DFT results

Cl on O's site in PbUO2(SeO3)2 (Pmc21) (site 4c at 0.35 0.35 0.61, in the growth that favours it most) was studied in r2SCAN with HSE06 band edges, where its formation energy in the +1 charge state with the Fermi level at the valence band maximum equals -0.97 eV, its formation energy in the 0 charge state with the Fermi level at the valence band maximum equals 1.57 eV and its formation energy in the -1 charge state with the Fermi level at the valence band maximum equals 4.32 eV.

A (001) slab of Hf13S24 (P-1, No. 2) (outermost layer S (out of 4 S), subsurface half a layer of Hf, 3 S (out of 4 S), 2 Hf, 4 S, 2 Hf, 4 S and 3 Hf) was studied in DFT (r2SCAN), where its displacement of surface sulfur atoms away from the middle of the slab equals -0.06 Å.

Within r2SCAN+rVV10, a (103) slab of Ba2Sc2Bi2S (I4/mmm, No. 139) (outermost layer half a layer of ScS, subsurface Bi) is found to have an E_surf of 0.73 J m⁻².

Within DFT (r2SCAN), the (001) surface of Pr9Ga4 (I4/m) (ending in Pr9Ga4 over Pr9Ga4) is found to have an isotropic surface stress f (tensile positive) of 1.1 N/m.